Formula & Case & Theory & Remark & Result \\
\hline
AlN & iridium substitutional on aluminum, atoms exchanged with reservoirs of the pure elements & HSE06 hybrid DFT & a hybrid suits this metal reservoir poorly; not checked against measurements & formation energy for E$_{F}$ in the middle of the band gap 7.47 eV; stable charge state q at midgap E$_{F}$ 0.00 e; formation energy E$_{f}$ of the defect with charge +2 for a Fermi level at the top of the valence band 3.64 eV; formation energy E$_{f}$ of the defect with charge +1 for a Fermi level at the top of the valence band 5.20 eV; formation energy E$_{f}$ of the defect with charge 0 for a Fermi level at the top of the valence band 7.47 eV; formation energy E$_{f}$ of the defect with charge -1 for a Fermi level at the top of the valence band 10.66 eV \\
Si(100)-(2×1), with one F on each dimer atom & etch step (*Si)2(*SiF)SiF + HF(g) → (*Si)2SiF2 + *SiHF (HF breaking the Si-Si dimer bond; biaxially strained by +2%), 1.23 nm² cell & HSE06-D3(BJ)//r²SCAN+rVV10 with a ωB97M-V cluster correction & not checked against measurements & energy of adsorption before reaction (negative = favourable) -0.26 eV; energy change on forming the product from the separated reactants -1.74 eV \\
Si–N scission reaction between F⁻ and a water-solvated silicon nitride cluster (Si(OH)$_{2}$F-NHSiH$_{3}$) & 3 additional explicit water molecules, 1 M etchant, associative mechanism & PBE0-D3(BJ)/SMD//B3LYP-D4 & this method missed its lab check & Gibbs free energy of association of the separated reactants into the reactant complex at 25 °C 7.0 kJ mol⁻¹; Gibbs energy of activation Δ‡G for TS1 measured from the isolated reactants (formation of the Si-F bond, 25 °C) 26.5 kJ mol⁻¹; free energy of intermediate 1 (adduct) at 25 °C with respect to the separated reactants 5.0 kJ mol⁻¹; Gibbs free energy change from the isolated reactants to the second transition state (hydrogen transfer) at 25 °C 52.7 kJ mol⁻¹; Gibbs free energy change from the separated reactants to the second intermediate, an adduct, at 25 °C 48.4 kJ mol⁻¹; relative free energy ΔG of the adduct INT3 at 25 °C with the separated reactants as reference 33.2 kJ mol⁻¹ \\
CO2 adsorbed on Si-terminated tetragonal MoSi2(112) & - & detailed balance with unit sticking on r²SCAN+rVV10//rev-vdW-DF2 & the same calculation in rev-vdW-DF2 missed its lab check on binding energies & log10(k$_{des}$/s⁻¹) at 200 °C 7.1; log10(k$_{des}$/s⁻¹) at 300 °C 8.8; log10(k$_{des}$/s⁻¹) at 400 °C 9.9 \\
SiI$_{2}$N(C(CH$_{3}$)(NCH$_{3}$))(CH$_{3}$)* + I* formation from SiI$_{3}$N(C(CH$_{3}$)(NCH$_{3}$))(CH$_{3}$)* on (100)-oriented, nickel-terminated δ-Ni$_{2}$Si (axes chosen so that b < a < c) & - & harmonic transition-state theory on RPBE//rev-vdW-DF2 & a lower, chelated state may have been missed & log10 of the forward rate constant in s⁻¹ at 200 °C 10.1; log10 of the forward rate constant in s⁻¹ at 300 °C 10.5; log10 of the forward rate constant in s⁻¹ at 400 °C 10.9 \\
SF6 adsorbed on Ru(0001), with a quarter layer of O in hcp hollows (2×2) & coverage 0.99 per nm², reacted: split into SF3 (unbound) and 3 × F (on Ru), 3 S-F bonds opened & r²SCAN+rVV10 & not checked against measurements; other products may be lower & reactive adsorption energy from the gas (negative if exothermic) -2.05 eV \\
gaseous B(SMe)3⁺ & doublet, cation of: tris(methanethiolato)borane & ωB97X-D3(BJ) & - & B partial atomic charge (Hirshfeld) 0.03 e; least positive Hirshfeld charge on one methanethiolato ligand 0.20 e; most positive Hirshfeld charge on one methanethiolato ligand 0.57 e; Hirshfeld atomic spin population of boron -0.01; lowest Hirshfeld spin population on one methanethiolato ligand 0.11; highest Hirshfeld spin population on one methanethiolato ligand 0.80 \\
antiparallel SnS$_{2}$/ZrS$_{2}$ heterobilayer with AbC BaC stacking (SnS$_{2}$ on top) & bottom-up stacking notation, uppercase anions, strained into a commensurate 1×1 cell & r²SCAN+rVV10 & not checked against measurements & valence-band maximum (VBM) at Γ vs. vacuum above the slab -6.816 eV; layer 1 character of the valence-band maximum (bottom layer = 1) 100 %; layer 2 character of the valence-band maximum (bottom layer = 1) 0.00 %; energy of the conduction band bottom at M with the top-side vacuum level set to zero -5.396 eV; fraction of the CBM probability density in layer 1 from the bottom 77 %; fraction of the CBM probability density in layer 2 from the bottom 23 % \\